Computed values

TaNb2Mo3 [Cmm2], (100) surface, d_slab = 9.6 Å | r²SCAN | density of states within about 0.2 eV of the Fermi level 1.024 states/eV per atom
monoclinic ferric arsenate [P2_1/c], (001) surface, d_slab = 11.0 Å | r²SCAN (remark: not the ground state) | surface energy 1.42 J/m²
Ni2CuZn5 [I4/mmm], Pd_Cu defect, 1/4 substitution | GGA-PBEsol | substitution energy -0.73 eV
Hf2TiVN4 [R-3m] | GGA-PBEsol | energy of formation -1.67 eV per atom